DFT results

Crystal & Symmetry & System & Theory & Remark & Result \\
\hline
wurtzite GaN co-doped with Mg (8.33% of cation sites) and Zr (8.33% of cation sites) & - & fully relaxed, one Ga$_{40}$Mg$_{4}$Zr$_{4}$N$_{48}$ SQS, lowest unconstrained polarization switching pathway found for 48 f.u. & HSE06 on r2SCAN+rVV10 geometries & not checked against measurements & switching barrier E$_{b}$ 93.4 meV per formula unit \\
an isolated pair of neutral Rb and Hf atoms & - & lowest electronic state found, relative to the separate atoms & scalar-relativistic r2SCAN & not checked against measurements & pair interaction energy at an interatomic distance of 0.8 Å 553.7 eV; pair interaction energy at an interatomic distance of 0.9 Å 345.6 eV; pair interaction energy at an interatomic distance of 1 Å 221.2 eV \\
the reaction SiClCH3* → CH3* + SiCl* on Ni(111) & - & - & RPBE//rev-vdW-DF2 & - & forward activation barrier from the adsorbed reactant 0.88 eV \\
aqueous cleavage of the Si-O bond of SiF3-OSO2OH (a cluster model of SiO2 in sulfuric acid) by HF & - & explicit solvation by 3 further H2O, 1 mol dm⁻³ etchant, by an associative mechanism & B3LYP-D4/C-PCM & this method missed its lab check & Gibbs energy change at 25 °C on going from the structure at the foot of the ωB97M-V barrier to the one at its top 23.6 kJ mol⁻¹ \\
CH$_{3}$C(CH)NC(CH$_{3}$)(O)NC(CH$_{2}$)CH$_{2}$(a) → CH$_{3}$C(CH)NC(CH$_{3}$)O(a) + CH$_{2}$C(CH$_{2}$)N(a) on the copper (111) surface & - & - & harmonic transition-state theory on RPBE//rev-vdW-DF2 & - & log10 of the forward rate coefficient in s⁻¹ at 200 °C 11.1; log10 of the forward rate coefficient in s⁻¹ at 300 °C 11.5; log10 of the forward rate coefficient in s⁻¹ at 400 °C 11.8; log10 k$_{b}$ (s⁻¹ per site, unit coverages) at 300 °C 3.0 \\
the reaction SiF3CH3* → SiF2CH3* + F* on Si-terminated C54-TiSi2(111) & - & - & rev-vdW-DF2 & not checked against measurements & Δ$_{r}$E for separately adsorbed species 0.21 eV \\
PdCd & P4/mmm & - & r2SCAN + Boltzmann transport & this method missed its lab check & ρ$_{ph}$ along the a axis at 673 K 10.1 micro-ohm cm; ρ$_{ph}$ along the c axis at 673 K 5.20 micro-ohm cm; phonon-limited electrical resistivity at 673 K, averaged over directions 7.68 micro-ohm cm \\
amorphous In-Ga oxide (In:Ga = 1:2) & - & Ga atom (bonded to 5 O at 1.86 to 2.03 Å), defect-free, quenched sample 2 & r2SCAN with semicore states & such values missed their lab check; a learned potential made the glass & ⁷¹Ga quadrupole coupling constant (C_Q) -8.7 MHz \\
D022 NbAl$_{3}$ & - & r2SCAN lattice parameters and atomic positions & r2SCAN + Boltzmann transport with a constant mean free path & this method missed its lab check; the mean Hall coefficient's sign depends on the scattering that is assumed & weak-field ordinary Hall coefficient at 295 K with the magnetic field along the a axis -4.44 ×10⁻¹⁰ m³/C; ordinary weak-field Hall coefficient at 295 K with the field along the c axis (negative for electron-like carriers) 82.8 ×10⁻¹⁰ m³/C; direction-averaged ordinary low-field Hall coefficient R$_{H}$ at 295 K (negative for electrons) 24.6 ×10⁻¹⁰ m³/C \\
amorphous oxide of In and Zn in the atomic ratio 2:1 & - & O atom (neighbours In at 2.01 Å (which has 4 O), In at 2.07 Å (6 O), In at 2.14 Å (5 O)), defect-free, melt-quenched sample 2 & r²SCAN & not checked against measurements; a learned potential made the glass & O 1s XPS binding energy shift (initial-state approximation) referenced to the mean of all O sites in the defect-free film -0.14 eV \\
adsorbate-free Ge(100) with p(2×2) dimer buckling & - & PCl3 adsorbed, 1.28 nm² of surface per supercell & r2SCAN+rVV10 & - & change in the cell's dipole moment on adsorption (positive if its positive end points outward) 0.27 e Å; vibrational zero-point term in the adsorption energy 0.03 eV; harmonic-limit adsorption entropy at 250 °C, 1 bar -165 J/(mol K) \\
Ge:As (Fd-3m, [As] = 6.8×10²⁰ cm⁻³, 1.56% of Ge sites) & - & periodic dopants in charge state q = 0, undoped lattice parameters from r2SCAN, w/o SOC, CB edge taken as E$_{c}$(L) & LAK on r2SCAN geometries & the same calculation in HSE06 missed its lab check; the sampled k-points may miss some valleys & optical gap widening in a charged cell of the undoped host with as many extra electrons and a uniform positive background 0.363 eV; m*$_{e}$,opt of the undoped host at matched carrier density with jellium compensation 0.180 m_0; bare free-carrier plasmon energy of the impurity-free host with the same number of added electrons in jellium 2.29 eV \\
B-doped wurtzite AlN with B on 4.17% of cation sites & - & (0001)-oriented film at -3% epitaxial strain, biaxial, one Al$_{46}$B$_{2}$N$_{48}$ special quasirandom structure, uniform switching through the hexagonal layered (h-BN-type) phase & HSE06 on r2SCAN+rVV10 geometries & not checked against measurements & switching barrier E$_{b}$ 649.0 meV per formula unit \\
clean Ru(0001) surface & - & C atom (in CH3; bonded to 3 H, and to 3 Ru of the surface; one of 2 alike) of reacted AlMe3 (split into CH3Al (on Ru) and 2 × CH3 (on Ru)), adsorbate coverage of 0.99 per nm² & r2SCAN ΔSCF on r2SCAN+rVV10 geometries & its lab check passed, but had no case like this; other products may be lower & C 1s core-level binding energy relative to E$_{F}$ (calibrated against one experimental peak) 284.18 eV \\
underdense amorphous InGaZnO$_{4}$ of density 5.53 g/cm³ & - & O atom (neighbours Ga at 1.81 Å (which has 4 O), Ga at 1.86 Å (3 O), In at 2.14 Å (6 O); 3.06 Å from the defect) at an O vacancy (charge 0; the missing O was bonded to 1 Ga and 2 Zn; nearest metals Ga at 1.4 Å, Zn at 1.8 Å, Ga at 2.9 Å, Zn at 3.1 Å and Ga at 3.8 Å) & r2SCAN ΔSCF & not checked against measurements; a learned potential made the glass & oxygen 1s core-level binding energy minus its mean value in the film without defects -0.34 eV \\
rocksalt MgO & - & gallium at the magnesium position, N$_{defect}$ = 1e20 cm^-3, charge state +1, free-carrier scattering omitted & HSE06 (partly with r2SCAN force constants) + T-matrix and Boltzmann transport & the same calculation in r2SCAN missed its lab check on dopants that give free carriers; the defect's scattering is probably a little low & κ$_{ph}$ at 300 K for a 20 nm phonon-boundary scattering length 17.6 W/m·K; κ$_{ph}$ at 300 K for a 100 nm phonon-boundary scattering length 27.4 W/m·K; κ$_{ph}$ at 300 K for a 1000 nm phonon-boundary scattering length 36.5 W/m·K \\